Simulation summary

hexagonal MgFe6Ge6 [P6/mmm], (20-21) face by r2SCAN → surface energy 1.37 J/m²
orthorhombic Nb3B4 [Immm] by r2SCAN → shear modulus 215 GPa, Young's modulus 514 GPa
hexagonal Ca(SeH)I [P6_3mc] by HSE06 → calculated least direct gap 4.77 eV
tetragonal Ba3VO5 [P4/ncc] by r²SCAN+U → bulk modulus 66 GPa
hexagonal Nd3CuSnSe7 [P6_3] by HSE06 → formation energy -1.52 eV per atom
orthorhombic Ca2CuGa [Pmc2_1] by r²SCAN+rVV10 → mean surface energy of the equilibrium shape 0.885 J/m², share of the equilibrium shape on its main form of face 25 %, flatness of the equilibrium shape 1.03, elongation of the equilibrium shape 1.11, sphericity of the equilibrium shape 0.95, formation energy of a 5 nm particle -0.123 eV per atom
trigonal SnB2O3F2 [P31m] by r2SCAN → volume 10.5 Å³ per atom
tetragonal Rb3Pt2Hg7 [I4/mmm] by r²SCAN+rVV10 → density 8.63 g/cm³, energy above competing phases 38 meV/atom, cohesive energy 1.90 eV/atom, states at Fermi level 0.29 per eV per atom
monoclinic LiBa4Mo2N7 [P2/c], (11-1) face by r2SCAN (remark: may be polar) → surface energy 0.89 J/m²
MnHAsO4·H2O [P21], (001) surface by r²SCAN+U+rVV10 (remark: about 0.4 eV less on a face of like energy; a learned potential puts a cut that couldn't be used 0.49 J/m² lower) → semilocal electron affinity 4.13 eV, semilocal ionisation energy 6.74 eV
Sr3Al3Si2 [Cmcm], (001) surface, slab: large by BEEF-vdW, on RPBE's structures → adsorption energy of Cl by BEEF-vdW -2.71 eV
orthorhombic Sr3InP3 [Pnma], (001) face by r2SCAN → surface energy 0.56 J/m²